Relaxed structures from a DFT study of an ordered monolayer of the phosphonic acid C10H6F17O3P (R-PO(OH)2 → RPO3* + H2, R = 1H,1H,2H,2H-perfluorodecyl) on bare Au(111)

They can include metastable forms, forms that only their symmetry keeps from distorting, and reference structures, such as a clean host or a free molecule. Many lattices were held, and may come from another functional. Learned potentials proposed many of the starting structures, and made any amorphous part.

A slab (16 Au, 10 C, 17 F, 4 H, 3 O and 1 P atoms), relaxed in rev-vdW-DF2 with the first 8 atoms held:
51
Lattice="-2.8994 5.0219 0 -4.3491 -2.5109 0 0 0 42" pbc="T T F"
Au -4.349 -0.837 1
Au -1.45 -0.837 1
Au -5.799 1.674 1
Au -2.899 1.674 1
Au -2.899 -1.674 3.367
Au -4.349 0.837 3.367
Au -1.45 0.837 3.367
Au -2.899 3.348 3.367
Au -2.883 0.02 5.749
Au -4.325 2.512 5.75
Au -4.306 -2.486 5.763
Au -5.791 0.007 5.773
Au -4.266 -0.835 8.114
Au -5.759 1.747 8.122
Au -2.784 1.736 8.115
Au -4.295 4.212 8.096
O -3.013 1.591 10.235
O -4.329 -0.622 10.251
O -5.59 1.657 10.27
P -4.318 0.87 10.69
H -2.144 0.286 12.454
C -4.253 0.879 12.494
H -4.16 1.936 12.792
H -3.27 -1.025 12.892
H -5.211 0.5 12.881
C -3.067 0.05 13.01
C -2.826 0.367 14.474
F -3.482 4.631 14.455
F -2.388 1.677 14.595
F -5.078 3.169 14.964
C -1.762 -0.559 15.143
F -4 0.263 15.183
C -1.506 -0.319 16.673
F -6.51 1.381 16.69
F -1.072 0.965 16.828
F -3.788 2.455 17.175
F -2.692 -0.474 17.328
C -3.353 3.738 17.335
F -5.226 0.677 18.919
C -3.127 3.992 18.873
F -4.141 -2.257 19.041
F -2.502 1.741 19.384
C -2.08 3.03 19.544
F -4.319 3.838 19.519
C -6.212 0.759 21.079
F -3.955 -0.084 21.18
F -5.774 2.035 21.28
F -1.226 1.028 21.689
F -3.046 3.096 21.738
C -5.17 -0.196 21.755
F -5.065 0.154 23.059

A slab (16 Au, 10 C, 17 F, 4 H, 3 O and 1 P atoms), relaxed in rev-vdW-DF2 with the first 8 atoms held:
51
Lattice="5.7987 0 0 2.8994 5.0219 0 0 0 42" pbc="T T F"
Au 2.899 1.674 1
Au 5.799 1.674 1
Au 4.349 4.185 1
Au 7.248 4.185 1
Au 1.45 0.837 3.367
Au 4.349 0.837 3.367
Au 2.899 3.348 3.367
Au 5.799 3.348 3.367
Au 5.8 0.013 5.745
Au 1.474 2.502 5.74
Au 5.789 5.006 5.749
Au 4.352 2.51 5.785
Au 2.943 1.652 8.127
Au 5.807 1.685 8.103
Au 4.343 4.153 8.139
Au 7.262 4.17 8.102
O 6.204 1.893 10.212
O 2.904 1.243 10.26
O 3.991 4.42 10.271
P 1.461 0.849 10.697
H 7.207 3.102 12.416
C 1.389 0.91 12.498
H 6.141 0.678 12.756
H 2.022 0.107 12.906
C 1.8 2.287 13.047
H 2.896 2.382 13.084
F 5.635 2.524 14.355
C 7.018 2.455 14.438
F 7.105 4.82 14.442
F 1.52 1.354 15.212
F 3.075 3.713 15.212
C 7.506 3.734 15.189
F 5.622 3.942 16.636
F 4.297 1.251 16.711
C 6.987 3.893 16.66
C 4.599 0.136 17.436
F 7.388 2.787 17.354
F 0.156 0.043 17.57
F 2.661 0.655 18.74
C 3.969 0.288 18.871
F 4.838 2.497 19.066
F 6.941 4.112 19.516
C 4.675 1.347 19.777
F 5.905 0.868 20.134
F 3.052 2.752 20.834
C 3.867 1.693 21.09
F 3.094 0.635 21.473
F 5.697 2.982 21.955
C 4.771 2.064 22.31
F 5.395 0.97 22.799
F 3.994 2.587 23.287

A slab (16 Au, 10 C, 17 F, 4 H, 3 O and 1 P atoms), relaxed in rev-vdW-DF2 with the first 8 atoms held:
51
Lattice="-2.8994 5.0219 0 -4.3491 -2.5109 0 0 0 42" pbc="T T F"
Au -4.349 -0.837 1
Au -1.45 -0.837 1
Au -5.799 1.674 1
Au -2.899 1.674 1
Au -2.899 -1.674 3.367
Au -4.349 0.837 3.367
Au -1.45 0.837 3.367
Au -2.899 3.348 3.367
Au -5.776 0.014 5.757
Au -2.85 0.021 5.751
Au -7.222 2.51 5.765
Au -4.333 2.516 5.767
Au -4.258 -0.796 8.115
Au -1.374 -0.762 8.13
Au -5.751 1.69 8.107
Au -2.787 1.685 8.107
O -5.576 1.754 10.243
O -3.002 1.776 10.242
O -4.338 4.013 10.275
P -4.294 2.517 10.692
H -4.826 0.329 12.455
C -4.319 2.461 12.497
H -5.284 2.895 12.803
H -3.132 0.675 12.891
H -3.517 3.112 12.878
C -4.17 1.02 13.01
F -0.678 1.151 14.447
C -4.562 0.961 14.475
F -5.917 1.233 14.6
F -2.961 -0.712 14.954
C -4.289 -0.426 15.138
F -3.887 1.925 15.188
C -4.621 -0.536 16.669
F -0.687 -0.375 16.673
F -1.601 2.241 16.828
F -5.88 2.83 17.169
C -4.311 -1.932 17.326
F -3.891 0.411 17.325
C -0.3 0.502 18.863
F -3.612 3.169 18.904
F -1.631 0.758 19.026
F -5.903 1.354 19.382
F -3.928 -1.051 19.513
C -2.884 4.136 19.534
C -3.21 4.067 21.067
F -3.61 1.691 21.171
F -1.636 -0.7 21.261
F -1.59 2.394 21.685
F -6.822 2.495 21.73
C -2.906 2.688 21.746
F -3.267 2.774 23.049

A slab (20 Au, 10 C, 17 F, 4 H, 3 O and 1 P atoms), relaxed in rev-vdW-DF2 with the first 10 atoms held:
55
Lattice="-1.4497 7.5328 0 -4.3491 -2.5109 0 0 0 42" pbc="T T F"
Au -4.349 -0.837 1
Au -1.45 -0.837 1
Au -2.899 1.674 1
Au -4.349 4.185 1
Au -1.45 4.185 1
Au -2.899 -1.674 3.367
Au -4.349 0.837 3.367
Au -1.45 0.837 3.367
Au -2.899 3.348 3.367
Au -1.45 5.859 3.367
Au -4.316 2.473 5.737
Au -2.846 4.992 5.732
Au -2.879 -0.021 5.756
Au -1.42 2.474 5.787
Au -5.762 5.029 5.757
Au -2.825 1.635 8.094
Au -4.317 4.123 8.111
Au -1.474 4.206 8.1
Au -2.874 6.646 8.124
Au -4.272 -0.986 8.193
O -3.059 1.607 10.215
O -1.286 4.058 10.226
O -4.271 -0.663 10.359
P -4.326 0.847 10.707
H -3.811 3.197 12.185
C -4.32 1.094 12.503
H -1.194 5.403 12.457
C -4.53 2.595 12.766
H -3.353 0.735 12.889
H -0.773 2.998 12.952
F -3.871 5.227 13.794
F -1.65 7.158 14.064
C -4.35 2.945 14.228
C -4.724 4.436 14.528
F -3.035 2.747 14.61
F -5.129 2.13 15.02
F -2.779 -0.346 15.589
F -0.548 1.551 15.852
C -4.667 4.88 16.031
C -3.622 -1.154 16.3
F -3.395 4.688 16.482
F -5.52 4.079 16.737
F -3.258 1.597 17.364
F -0.982 3.384 17.722
C -3.558 -0.731 17.816
C -4.027 0.744 18.102
F -2.269 -0.864 18.244
F -4.354 -1.573 18.538
F -3.69 3.546 19.215
C -3.921 1.179 19.605
F -1.368 5.301 19.608
C -4.41 2.637 19.907
F -2.62 1.104 20.007
F -4.673 0.339 20.374
F -4.24 2.87 21.23

A slab (20 Au, 10 C, 17 F, 4 H, 3 O and 1 P atoms), relaxed in rev-vdW-DF2 with the first 10 atoms held:
55
Lattice="-1.4497 7.5328 0 -4.3491 -2.5109 0 0 0 42" pbc="T T F"
Au -4.349 -0.837 1
Au -1.45 -0.837 1
Au -2.899 1.674 1
Au -4.349 4.185 1
Au -1.45 4.185 1
Au -2.899 -1.674 3.367
Au -4.349 0.837 3.367
Au -1.45 0.837 3.367
Au -2.899 3.348 3.367
Au -1.45 5.859 3.367
Au -2.875 -0.019 5.744
Au -5.752 5.011 5.723
Au -2.844 4.986 5.747
Au -4.326 2.461 5.77
Au -1.432 2.484 5.785
Au -4.268 -0.958 8.086
Au -2.918 1.608 8.108
Au -4.303 4.145 8.129
Au -2.85 6.659 8.108
Au -1.466 4.219 8.184
O -4.416 -0.783 10.213
O -2.644 1.66 10.227
O -1.435 3.933 10.358
P -1.374 2.424 10.706
H -1.86 0.072 12.21
H -0.124 0.386 12.44
C -1.355 2.18 12.502
C -1.131 0.681 12.77
H -2.32 2.533 12.902
H -0.551 2.795 12.937
F -3.209 5.589 13.826
F -5.431 3.663 14.078
C -1.278 0.344 14.238
C -2.353 6.388 14.547
F -2.582 0.556 14.648
F -0.475 1.159 15.006
F -2.937 3.664 15.68
F -5.139 1.701 15.834
C -2.408 5.96 16.055
C -2.037 4.456 16.335
F -3.673 6.181 16.514
F -1.537 6.752 16.748
F -2.504 1.749 17.467
F -4.728 -0.152 17.709
C -2.043 4.064 17.862
C -1.652 2.568 18.151
F -3.293 4.289 18.36
F -1.153 4.864 18.519
F -2.054 -0.198 19.314
F -4.331 -2.037 19.615
C -1.707 2.161 19.664
C -1.268 0.687 19.964
F -2.983 2.3 20.124
F -0.884 2.977 20.385
F -1.393 0.475 21.296

A slab (20 Au, 10 C, 17 F, 4 H, 3 O and 1 P atoms), relaxed in rev-vdW-DF2 with the first 10 atoms held:
55
Lattice="-1.4497 7.5328 0 -4.3491 -2.5109 0 0 0 42" pbc="T T F"
Au -4.349 -0.837 1
Au -1.45 -0.837 1
Au -2.899 1.674 1
Au -4.349 4.185 1
Au -1.45 4.185 1
Au -2.899 -1.674 3.367
Au -4.349 0.837 3.367
Au -1.45 0.837 3.367
Au -2.899 3.348 3.367
Au -1.45 5.859 3.367
Au -2.853 -0.004 5.732
Au -1.423 2.497 5.745
Au -5.737 4.987 5.745
Au -4.332 2.481 5.797
Au -2.863 4.977 5.759
Au -4.319 -0.866 8.106
Au -2.819 1.551 8.096
Au -1.374 4.176 8.142
Au -2.86 6.651 8.121
Au -4.369 4.234 8.16
O -2.92 1.807 10.212
O -1.571 3.998 10.283
O -4.149 4.096 10.316
P -2.884 3.286 10.711
H -1.793 1.241 12.296
C -2.839 3.136 12.517
H -0.736 2.587 12.777
H -3.834 2.775 12.824
C -1.734 2.146 12.921
H -2.686 4.135 12.955
F -1.097 -0.502 13.931
F -3.941 -1.46 14.434
C -1.865 1.709 14.366
F -3.14 1.232 14.606
C -0.844 0.586 14.738
F -1.667 2.765 15.227
F -1.894 5.316 15.909
F -4.48 4.145 15.988
C -0.856 0.105 16.227
F -2.131 -0.257 16.548
C -1.365 6.415 16.519
F -0.469 1.142 17.029
F -3.904 1.943 17.568
F -1.616 3.773 18.051
C -1.189 6.119 18.056
C -4.993 2.169 18.361
F -4.674 4.532 18.567
F -2.394 6.254 18.678
F -3.066 0.136 19.427
C -4.587 1.937 19.855
F -0.763 2.093 20.001
C -4.123 0.48 20.191
F -3.555 2.765 20.182
F -1.306 4.737 20.656
F -3.752 0.441 21.492

A slab (24 Au, 10 C, 17 F, 4 H, 3 O and 1 P atoms), relaxed in rev-vdW-DF2 with the first 12 atoms held:
59
Lattice="-4.3491 7.5328 0 -4.3491 -2.5109 0 0 0 42" pbc="T T F"
Au -4.349 -0.837 1
Au -1.45 -0.837 1
Au -5.799 1.674 1
Au -2.899 1.674 1
Au -7.248 4.185 1
Au -4.349 4.185 1
Au -2.899 -1.674 3.367
Au -4.349 0.837 3.367
Au -1.45 0.837 3.367
Au -5.799 3.348 3.367
Au -2.899 3.348 3.367
Au -4.349 5.859 3.367
Au -4.358 2.527 5.741
Au -1.457 2.503 5.725
Au -2.878 -0.025 5.776
Au -5.815 5.025 5.792
Au -2.916 5.024 5.754
Au -4.365 7.519 5.77
Au -4.416 -0.805 8.145
Au -5.813 1.612 8.122
Au -4.352 4.072 8.102
Au -7.257 4.208 8.071
Au -1.556 -0.764 8.211
Au -2.926 1.665 8.166
O -7.389 4.03 10.18
O -4.367 4.33 10.226
O -5.608 6.606 10.385
P -4.316 5.815 10.702
H -6.285 2.672 12.046
H -3.005 3.78 12.274
C -4.013 5.688 12.488
C -2.774 4.789 12.646
H -8.194 4.193 12.882
H -4.897 5.257 12.983
F -4.416 1.636 13.479
F -1.519 2.47 13.58
C -6.647 2.155 14.075
C -5.472 1.122 14.191
F -6.186 3.374 14.544
F -3.325 4.28 14.905
F -2.784 0.147 14.951
F -4.281 -1.478 15.17
C -4.994 0.759 15.637
C -3.83 -0.302 15.704
F -4.57 1.9 16.253
F -1.715 2.768 16.317
F -5.678 5.894 16.315
F -7.345 4.578 16.97
C -3.305 -0.592 17.162
C -6.66 5.725 17.25
F -2.667 0.522 17.622
F -4.15 4.204 17.856
F -4.37 -0.852 17.972
F -5.875 3.139 18.716
C -5.978 5.547 18.651
C -5.112 4.251 18.8
F -5.154 6.606 18.892
F -6.94 5.507 19.619
F -4.522 4.274 20.019

A slab (24 Au, 10 C, 17 F, 4 H, 3 O and 1 P atoms), relaxed in rev-vdW-DF2 with the first 12 atoms held:
59
Lattice="5.7987 5.0219 0 -2.8994 5.0219 0 0 0 42" pbc="T T F"
Au 0 1.674 1
Au -1.45 4.185 1
Au 1.45 4.185 1
Au 4.349 4.185 1
Au 0 6.696 1
Au 2.899 6.696 1
Au 0 3.348 3.367
Au 2.899 3.348 3.367
Au -1.45 5.859 3.367
Au 1.45 5.859 3.367
Au 4.349 5.859 3.367
Au 2.899 8.37 3.367
Au 1.44 7.552 5.72
Au -0.003 0.018 5.763
Au 1.426 2.54 5.757
Au -0.034 5.026 5.769
Au 2.865 5.033 5.755
Au 4.336 7.542 5.751
Au -0.031 1.66 8.084
Au -1.477 4.233 8.141
Au 4.331 4.19 8.143
Au 1.518 4.282 8.141
Au 0.013 6.754 8.101
Au 2.882 6.758 8.132
O 0.194 1.869 10.21
O -1.37 3.935 10.306
O 1.195 4.253 10.284
P 0.007 3.337 10.698
F 3.301 3.182 12.044
H 1.469 1.567 12.526
C 0.017 3.201 12.503
H -0.88 2.611 12.745
H -0.114 4.204 12.935
C 1.238 2.484 13.092
C 2.507 3.329 13.164
F 2.21 4.669 13.286
F 2.744 8.132 13.657
H 0.984 2.181 14.119
F 4.62 4.986 14.263
F 0.718 6.608 14.309
C 3.381 2.931 14.39
C 1.859 8.678 14.545
F -1.583 4.978 15.251
F 2.651 3.168 15.532
F -1.074 2.844 15.617
C 2.463 8.552 15.99
C -1.813 3.904 16.066
F 2.323 7.268 16.427
F 0.751 4.938 16.53
F 4.67 4.363 16.823
C -1.325 4.266 17.51
C 0.234 4.337 17.64
F 0.724 3.069 17.727
F -1.842 5.482 17.849
F -1.797 3.325 18.379
F 0.505 6.451 18.759
C 0.754 5.131 18.882
F 2.092 4.953 18.976
F 0.169 4.672 20.012

A slab (24 Au, 10 C, 17 F, 4 H, 3 O and 1 P atoms), relaxed in rev-vdW-DF2 with the first 12 atoms held:
59
Lattice="5.7987 5.0219 0 -2.8994 5.0219 0 0 0 42" pbc="T T F"
Au 0 1.674 1
Au -1.45 4.185 1
Au 1.45 4.185 1
Au 4.349 4.185 1
Au 0 6.696 1
Au 2.899 6.696 1
Au 0 3.348 3.367
Au 2.899 3.348 3.367
Au -1.45 5.859 3.367
Au 1.45 5.859 3.367
Au 4.349 5.859 3.367
Au 2.899 8.37 3.367
Au 1.415 2.509 5.749
Au -0.03 5.029 5.73
Au 2.896 5.024 5.744
Au 1.428 7.558 5.746
Au 5.763 5.027 5.786
Au 4.333 7.546 5.76
Au 0.031 1.743 8.121
Au -1.421 4.199 8.089
Au 1.45 4.233 8.125
Au 0.002 6.701 8.127
Au 2.874 6.7 8.114
Au 4.272 4.157 8.174
O -1.627 4.294 10.219
O -0.07 1.486 10.258
O 4.489 4.241 10.37
P 5.785 5.02 10.719
H -0.714 5.884 12.002
C -2.683 5.073 12.515
C -1.447 5.942 12.824
H 3.258 9.052 12.838
H 1.167 1.975 12.939
H 5.105 5.463 12.996
F 1.487 6.025 13.384
F -0.336 4.159 13.933
C -0.725 5.482 14.07
F 0.238 7.648 14.255
C 0.562 6.32 14.358
F 2.788 7.805 15.132
F -1.542 5.548 15.182
F 3.556 5.733 15.363
C 1.223 6.093 15.756
C 2.687 6.66 15.871
F 1.269 4.757 16.023
F -0.615 2.727 16.437
F 0.441 6.704 16.694
C 3.1 6.991 17.347
C -1.148 2.141 17.547
F 5.209 5.927 17.696
F 2.478 8.151 17.707
F 2.672 5.982 18.162
F 1.556 2.978 18.278
F -0.968 4.332 18.463
C -0.785 3.023 18.791
C 0.683 2.862 19.301
F 4.185 7.722 19.831
F 0.859 1.666 19.901
F 0.938 3.837 20.204
